vdW-DF-C09 predicts that monoclinic arsenic monoselenide [C2/c, No. 15] (at a pressure of 4.5 GPa) has a relative enthalpy ΔH vs. the Cmc21 polymorph of -72.41 meV atom⁻¹.